First-principles data

Ti₂Co₃CuGa₂ [P4₂/mcm] by r2SCAN meta-GGA => energy relative to competing phases 18 meV atom⁻¹
Ta3O4N [P3c1] by r2SCAN meta-GGA => calculated electronic band gap 0.30 eV